r2SCAN+rVV10 gives Au2SbAsTe2 (P21/c) a theoretical density of 8.98 g/cc, a formation energy with respect to competing phases of 5 meV atom⁻¹ and a cohesive energy per atom of 3.16 eV per atom. r2SCAN+rVV10 predicts that Zr2InN MAX phase has a theoretical density of 7.46 g/cc, a formation energy with respect to competing phases of -15 meV atom⁻¹, a cohesive energy per atom of 6.12 eV per atom and a Fermi-level density of states of 0.40 per eV per atom. In experiments on it, the density is 7.53 g/cm³ (hexagonal, X-ray density).